Computed values

ordered Sn0.5Ge2.5C (#160), ε_biax = -1.5% in the (0001) plane
functional: TM
mean density of states in a window of roughly ±0.2 eV centred on EF: 0.108 states/eV per atom

Ba2Cd2Sr (#164)
functional: HSE06
mean density of states in a window of roughly ±0.2 eV centred on EF: 1.005 states/eV per atom
G_VRH: 8.39 GPa
E_VRH: 21.03 GPa
single-crystal elastic constant C11: 26.08 GPa
single-crystal elastic constant C12: 10.14 GPa
single-crystal elastic constant C13: 8.95 GPa

MgRh4Sc (#216), in the MgLaRh4 lattice
functional: TM
mean density of states in a window of roughly ±0.2 eV centred on EF: 0.856 states/eV per atom

Ca2NbO4 (I4/mmm)
functional: r2SCAN
mean density of states in a window of roughly ±0.2 eV centred on EF: 0.398 states/eV per atom

RhV (#10)
functional: optB88-vdW
mean density of states in a window of roughly ±0.2 eV centred on EF: 0.750 states/eV per atom

MoPt4Zr (#47)
functional: PBEsol
mean density of states in a window of roughly ±0.2 eV centred on EF: 0.617 states/eV per atom
G_VRH: 111.4 GPa
E_VRH: 292.2 GPa
Poisson's ratio (Hill): 0.311
longitudinal acoustic velocity (polycrystalline average): 4.883 km/s
S-wave velocity of the polycrystalline material: 2.557 km/s

BaCuMg2 (#160), in the BaMg2Au lattice
functional: HSE06
mean density of states in a window of roughly ±0.2 eV centred on EF: 0.594 states/eV per atom
Fermi velocity averaged over the Fermi surface: 5.660 10⁵ m/s

2H-niobium diselenide (#194), shear strain of +1.5% between the [1-100] and [0001] directions
functional: SCAN+rVV10
mean density of states in a window of roughly ±0.2 eV centred on EF: 0.913 states/eV per atom
strain energy per atom: 0.099 meV atom⁻¹
shear component of the stress tensor: 0.094 GPa